Calculated properties

[hybrid DFT (HSE06)] Mg2Zn3O5 (space group Cm): ρ_calc = 4.537 g/cc, mean nearest-neighbour (NN) spacing = 1.970 angstrom, unit-cell edge length a = 10.69 angstrom, unit-cell edge length b = 3.235 angstrom, c-axis lattice parameter = 7.905 angstrom, angle between the a and c axes of the conventional cell = 119.6 degrees
[DFT (r2SCAN)] RbTlO (space group R3m): ρ_calc = 6.979 g/cc, mean nearest-neighbour (NN) spacing = 2.563 angstrom, unit-cell edge length a = 3.678 angstrom, c-axis lattice parameter = 18.63 angstrom, mean distance between the oxygen site and the 6 closest atoms = 2.602 angstrom
[hybrid DFT (HSE06)] Cd2Zn2SeS3 (space group C2): ρ_calc = 4.721 g/cc, mean nearest-neighbour (NN) spacing = 2.418 angstrom, unit-cell edge length a = 12.66 angstrom, unit-cell edge length b = 5.739 angstrom, c-axis lattice parameter = 5.744 angstrom, angle between the a and c axes of the conventional cell = 116.6 degrees
[DFT (r2SCAN)] CuBiO4 (space group I-4): ρ_calc = 6.530 g/cc, mean nearest-neighbour (NN) spacing = 1.857 angstrom, unit-cell edge length a = 5.736 angstrom, c-axis lattice parameter = 5.201 angstrom, mean distance between the bismuth site and the 4 closest atoms = 2.053 angstrom
[DFT (r2SCAN)] Na4SrAs2 (space group R-3m): ρ_calc = 3.079 g/cc, mean nearest-neighbour (NN) spacing = 2.982 angstrom, unit-cell edge length a = 4.946 angstrom, c-axis lattice parameter = 25.16 angstrom, Na-site bond distance averaged over the first neighbor shell = 3.151 angstrom
[r2SCAN+D3(BJ)] Zr3PtS4Se4 (space group P3m1): ρ_calc = 5.452 g/cc, mean nearest-neighbour (NN) spacing = 2.527 angstrom, unit-cell edge length a = 7.326 angstrom, c-axis lattice parameter = 5.982 angstrom, mean separation ⟨d⟩ between platinum and its 6 closest neighbors = 2.502 angstrom, mean separation ⟨d⟩ between zirconium and its 6 closest neighbors = 2.625 angstrom
[r2SCAN+rVV10] stannous fluoride (space group C2/m): ρ_calc = 5.739 g/cc, mean nearest-neighbour (NN) spacing = 2.239 angstrom, unit-cell edge length a = 13.48 angstrom, unit-cell edge length b = 3.672 angstrom, c-axis lattice parameter = 6.146 angstrom, angle between the a and c axes of the conventional cell = 116.6 degrees; vs observed: SnF2 (monoclinic, C2/c): density 4.87 g/cm³ (single crystal)
[DFT (PBEsol)] YInCO (space group R-3m): ρ_calc = 6.269 g/cc, mean nearest-neighbour (NN) spacing = 2.243 angstrom, unit-cell edge length a = 3.585 angstrom, c-axis lattice parameter = 33.08 angstrom, In-site bond distance averaged over the first neighbor shell = 2.150 angstrom
[DFT (r2SCAN)] ordered Sn0.25Ge1.75C (space group P3m1): ρ_calc = 5.857 g/cc, mean nearest-neighbour (NN) spacing = 2.089 angstrom, unit-cell edge length a = 3.523 angstrom, c-axis lattice parameter = 17.81 angstrom, mean distance between the carbon site and the 4 closest atoms = 2.111 angstrom
[hybrid DFT (HSE06)] SnZrF6 (space group Fm-3m): ρ_calc = 3.103 g/cc, mean nearest-neighbour (NN) spacing = 2.065 angstrom, unit-cell edge length a = 8.851 angstrom, mean distance between the zirconium site and the 6 closest atoms = 2.015 angstrom; vs observed: SnZrF6 (phase not stated): density 4.21 g/cm³ (298 K)
[DFT (r2SCAN)] CdRhNiTl (space group F-43m): ρ_calc = 12.26 g/cc, mean nearest-neighbour (NN) spacing = 2.761 angstrom, unit-cell edge length a = 6.377 angstrom, mean distance between the thallium site and the 8 closest atoms = 2.761 angstrom
[DFT (r2SCAN)] CuAu-type copper indium diselenide: ρ_calc = 5.678 g/cc, mean nearest-neighbour (NN) spacing = 2.473 angstrom, unit-cell edge length a = 4.126 angstrom, c-axis lattice parameter = 5.778 angstrom, shortest interatomic distance involving Cu = 2.425 angstrom; vs observed: CuInSe2 (chalcopyrite, I-42d): density 5.77 g/cm³
[DFT (r2SCAN)] chalcopyrite MgSnAs2: ρ_calc = 4.396 g/cc, mean nearest-neighbour (NN) spacing = 2.619 angstrom, unit-cell edge length a = 6.092 angstrom, c-axis lattice parameter = 11.92 angstrom, mean distance between the magnesium site and the 4 closest atoms = 2.620 angstrom
[DFT (r2SCAN)] Ni3InSn2 (space group R32): ρ_calc = 8.558 g/cc, mean nearest-neighbour (NN) spacing = 2.551 angstrom, unit-cell edge length a = 6.846 angstrom, c-axis lattice parameter = 15.16 angstrom, mean separation ⟨d⟩ between tin and its 6 closest neighbors = 2.600 angstrom, mean separation ⟨d⟩ between indium and its 6 closest neighbors = 2.626 angstrom
[DFT (r2SCAN)] CrAl (space group Pm-3m) (remark: not the ground state): ρ_calc = 4.710 g/cc, mean nearest-neighbour (NN) spacing = 2.625 angstrom, unit-cell edge length a = 3.031 angstrom, mean distance between the chromium site and the 12 closest atoms = 2.760 angstrom
[DFT (r2SCAN)] palladium diarsenide (space group Pnnm): ρ_calc = 7.527 g/cc, mean nearest-neighbour (NN) spacing = 2.448 angstrom, unit-cell edge length a = 4.875 angstrom, unit-cell edge length b = 6.062 angstrom, c-axis lattice parameter = 3.826 angstrom, mean distance between the arsenic site and the 4 closest atoms = 2.491 angstrom; vs observed: PdAs2 (pyrite, Pa-3): density 7.93 g/cm³ (single crystal, calculated from the measured unit cell)